Calculations on the first-order saddle point along the gas-phase silylation pathway from HfF₄ + SiHCl₃ to Hf(SiCl₃)F₃ + HF (singlet reaction channel) with ωB97X-D3(BJ) yield a H-F distance (forming bond) of 1.05 Å and a H-F Mayer bond order (forming bond) of 0.61.